DFT results

| Crystal | System | Theory | Remark | Reaction energy ΔE for V_O (charge 0) + ½N2 → filled site (charge -1) with EF at the conduction band minimum (negative if favourable) [eV] | Reaction energy ΔE for V_O (charge +2) + ½N2 → filled site (charge -1) with EF at the conduction band minimum (negative if favourable) [eV] |
|---|---|---|---|---|---|
| N_O in amorphous In-Zn oxide (In:Zn = 1:5) | averaged across sites | HSE06 (relaxed in HSE06) | a learned potential made the glass; not checked against measurements, and a related check on crystals missed; the sites that gave a value needn't be typical | 0.62 | 0.90 |